With r2SCAN, we obtain for the (100) surface of Al5P4Sb [I-4] (13.3 Å film) a calculated band gap of 0.8 eV.
Calculations on Na replacing Li in monoclinic RhLi$_{2}$K$_{2}$O$_{4}$ [C2/m, #12] (25% Na) with PBEsol yield a net spin moment of the cell of 2 μB and a largest spin moment on one atom of 0.523 μB.
With r2SCAN+rVV10, we obtain for Cu replacing Ni in Heusler Ni$_{2}$LiGe (1 in 16) a density of states within about 0.4 eV of the Fermi level of 0.551 states/eV per atom.
Calculations on a (101)-oriented tetragonal FePdOTe surface [P4/nmm, #129] (10.5 Å film) with HSE06 (remark: doubtful: it includes the strain energy of another functional's geometry) yield a surface energy of 0.4 J/m2.